| Crystal | Symmetry | Case | Theory | Result |
|---|---|---|---|---|
| AlB₂As₂Sb | #156 | - | PET-OMAD-S (machine-learned potential) | shear modulus (Hill average) 53.78 GPa; Young's modulus (Hill average) 134.3 GPa; Poisson's ratio (Hill average) 0.249; longitudinal speed of sound in a polycrystal 5.730 km/s; transverse speed of sound in a polycrystal 3.314 km/s; elastic Debye temperature 417.1 K |
| Ta2Mo2SSe7 | Pm | I substituting for Se (site 4 of 7), 1 in 14 | r²SCAN+D3(BJ) | substitution energy 0.12 eV |